{"compound": "C18H12N4", "space_group": "P-1", "system": "-1.5% biaxial strain in the (001) plane", "method": "non-SCC DFTB+LJ (tight binding)", "remark": "doubtful", "harmonic mean of the directional hole effective masses [mₑ]": 4.187}
{"compound": "BaMgS2", "space_group": "Pmmn", "method": "TASK", "harmonic mean of the directional hole effective masses [mₑ]": 0.730}
{"compound": "Li4SiGeS6", "space_group": "P1", "method": "DFT-PBEsol", "remark": "doubtful", "harmonic mean of the directional hole effective masses [mₑ]": 0.877}
{"compound": "InSiTe3", "system": "isolated sheet", "method": "DFT-PBEsol", "harmonic mean of the directional hole effective masses [mₑ]": 0.302}
{"compound": "BaLa2Nb2O9", "space_group": "I4/mmm", "system": "+0.5% uniaxial strain along [100]", "method": "DFT-PBEsol", "remark": "doubtful", "harmonic mean of the directional hole effective masses [mₑ]": 1.782}
{"compound": "C3NH5Br", "system": "isolated sheet", "method": "DFT-r2SCAN", "remark": "doubtful", "harmonic mean of the directional hole effective masses [mₑ]": 4.565}
{"compound": "NaYAg2Cl6", "space_group": "R3", "system": "at 6 GPa", "method": "DFT-HSE06", "remark": "doubtful", "harmonic mean of the directional hole effective masses [mₑ]": 2.393}
{"compound": "PbWO4", "space_group": "I41/amd", "method": "DFT-r2SCAN", "harmonic mean of the directional hole effective masses [mₑ]": 0.725, "shear modulus (VRH average) [GPa]": 17.70, "isotropic Young's modulus in the Voigt–Reuss–Hill (VRH) scheme [GPa]": 49.06, "elastic stiffness c11 [GPa]": 118.8, "elastic stiffness c12 [GPa]": 34.03}